Simulation summary

TiFe3O6 (R3), +2% biaxial strain in the (0001) plane by PBE -> lattice constant a 5.164 Å, lattice constant c 13.76 Å, density 4.884 g/cm³, mean distance to the nearest neighbour 1.952 Å, shortest distance from Fe to its first shell of neighbours 1.962 Å, longest distance from Fe to its first shell of neighbours 2.203 Å
SnPb7 intermetallic (Pmm2), 2 GPa by r2SCAN -> theoretical band gap 0.00 eV
PbGePAs (R3m) by LDA -> density of states within about 0.2 eV of the Fermi level 0.327 states/eV per atom, mean Fermi velocity 9.086 10⁵ m/s
KSn2SbF2 (P-6m2), at 2 GPa by PBEsol -> theoretical band gap 0.00 eV
SnC (tin carbide) (P63mc), 12 GPa by PBEsol -> volume 14.8 Å³/atom
cesium strontium arsenide (Cs5Sr2As3) (I4/mmm), +1.5% biaxial strain in (100), no Poisson relaxation by LAK -> theoretical smallest direct gap 0.408 eV
indium gallium nitride (InGaN2) (R3m) by MACE-MPA-0 (machine-learned potential) -> formation energy -0.17 eV/atom
InAu2Sn intermetallic (F-43m) by MACE-MPA-0 (machine-learned potential) -> volume 22.0 Å³/atom